DFT results

formula & case & theory & remark & substitution energy (Ru taken from solid Ru, Si returned to solid Si) [eV] & segregation energy (from the like site 5.0 Å deep, negative if this site is favored) [eV] \\
\hline
Si/Ti-terminated TiSi(210) with one Si atom 3.4 Å below the surface replaced by Ru & unit-cell axes b < c < a & BEEF-vdW on rescaled rev-vdW-DF2 geometries & the same calculation in rev-vdW-DF2 missed its lab check on pure metals & 1.45 & -0.11 \\